r2SCAN+U predicts that OsCuBa<sub>2</sub>O<sub>6</sub> [I4/mmm, #139] has an electric field gradient V<sub>zz</sub> at Ba of -1.51 ×10²¹ V/m², a quadrupole asymmetry parameter for barium of 0.00, a magnitude of C<sub>Q</sub>(Ba) of 8.64 MHz, a Ba NQR frequency ν<sub>NQR</sub> (highest line) of 4.32 MHz, an electric field gradient V<sub>zz</sub> at Cu of -18.9 ×10²¹ V/m² and a quadrupole asymmetry parameter for copper of 0.00.
r2SCAN gives TaSnO<sub>3</sub> [C2, #5] a L* value of 64, an a* of -7, a b* value of -4 and a CIELAB chroma C* of 8.
r2SCAN gives Mg2As [I4/mmm] a density of states at the Fermi energy of 0.16 per eV per atom.
r2SCAN+rVV10 predicts that Rb<sub>8</sub>As<sub>2</sub>Te [Immm, #71] has an average volume of rubidium atoms by Bader partitioning of 31.5 Å3, an average volume of arsenic atoms by Bader partitioning of 59.5 Å3 and an average volume of tellurium atoms by Bader partitioning of 65.4 Å3.
r2SCAN+rVV10 gives InBiSeS<sub>2</sub> [P2<sub>1</sub>/m, #11] a hole effective mass m<sub>h</sub>* at 7° to the [101] axis of 0.76 m₀, a hole effective mass along [010] of 0.91 m₀ and a hole effective mass m<sub>h</sub>* at 5° to the [10−1] axis of 1.3 m₀.
r2SCAN gives Sn<sub>4</sub>Zr<sub>2</sub>HfSb<sub>2</sub> [C2, #5] a Hf 5d electron count per atom (filled states) of 3.3, a centroid of the occupied Hf 5d PDOS (E<sub>F</sub> = 0) of -2.33 eV, a Zr 4d electron count per atom (filled states) of 3.3, a centroid of the occupied Zr 4d PDOS (E<sub>F</sub> = 0) of -2.13 eV, a Sn 5s electron count per atom (filled states) of 1.4 and a centroid of the occupied Sn 5s PDOS (E<sub>F</sub> = 0) of -7.49 eV.
r2SCAN gives NiSr<sub>3</sub>Ba [Pm-3m, #221] a dip position in the reflection spectrum of 610 nm and a reflectivity at the dip wavelength of 47 %.
r2SCAN predicts that AuPd<sub>12</sub>Mg<sub>3</sub> [P4/mmm, #123] has an average volume of magnesium atoms by Bader partitioning of 5.3 Å3, an average volume of palladium atoms by Bader partitioning of 17.6 Å3 and an average volume of gold atoms by Bader partitioning of 17.2 Å3.